GW (G0W0 from PBE) run on wurtzite GaN, +1.2% biaxial strain parallel to (112̄0) finished: calculated band gap = 2.58 eV; vs experiment: unstrained GaN (wurtzite, P63mc): band gap = 3.5 eV (300 K)
PBE0@PBE run on SiC [R3̄m] finished: calculated band gap = 1.86 eV; vs experiment: SiC (6H, P63mc): band gap = 3.03 eV
HSE06@PBE run on ordered Mg₀.₅Zn₀.₅O [Cm] finished: calculated band gap = 3.71 eV; vs experiment: Mg0.5Zn0.5O (alloy): band gap = 4.5 eV (film)
HSE06@PBE run on GeSi₂N₄ [Pm] finished: calculated band gap = 5.02 eV